Calculated properties

Task: estimate the r2SCAN result for interstitial O near the a-SiO2/a-InGaZnO4 interface (model 2) (4.0 Å from interface 2 in the amorphous InGaZnO4 layer, with 2 In and 1 Zn nearest neighbors at charge +2 versus 2 In and 1 Zn at charge -2) (remark: one site in one model; the defect moves or rebonds away from this site; not converged with the cell's size; its depth differs with its charge; the same calculation in HSE06 missed its lab check).
Answer: effective electron correlation energy, U_eff, of the defect in charge state 0 1.20 eV and effective electron correlation energy, U_eff, of the defect in charge state -1 -0.99 eV